r2SCAN+U shifted to the HSE06 gap run on trigonal KAg2FeV2O8 (#147) finished: ordinary-ray index of refraction at a wavelength of 589 nm = 2.25, refractive index along the c axis at 589 nm = 2.30